DFT results

MACE-MPA-0 (machine-learned potential) gives Fe$_2$PtCo (Pmmm, no. 47) a modulus of rigidity (Hill average) of 69.37 GPa and a Hill-averaged Young's modulus of 185.6 GPa.

PET-OMat-S (machine-learned potential) gives TaMoGeSi$_3$ (P4mm, no. 99) a modulus of rigidity (Hill average) of 135.9 GPa, a Hill-averaged Young's modulus of 324.9 GPa, a C$_{11}$ of 290.2 GPa, a C$_{12}$ of 145.9 GPa, a C$_{13}$ of 84.06 GPa and a C$_{33}$ of 393.5 GPa.